α-cristobalite SiO₂(101) surface with 4.9 single silanol groups/nm², reaction O-GaMe2* + MeNH2 → O-GaMe(NHMe)* + CH4 (co-reactant's ligand exchange; following O-H* + GaMe3 → O-GaMe2* + CH4; the grafted Ga is bonded to one O and one OH of the surface), simulation box cross-sectional area: 1.63 nm2 / HSE06-D3(BJ)//r²SCAN+rVV10 with a CCSD(T) cluster correction (remark: r2SCAN+rVV10 missed its lab check on barriers) / activation energy from the adsorbed state: 1.53 eV / E_TS relative to the separated reactants: 0.30 eV / back-reaction barrier from the surface-bound products: 0.75 eV